Calculations on bcc Mo Σ3 (112)[1-10] symmetric tilt grain boundary containing Ar solute (one solute atom per 0.73 nm²) with r2SCAN (remark: this method missed its lab check) yield a solute segregation energy to the lowest-energy site from a substitutional site in bulk Mo (negative if bound) of -0.75 eV.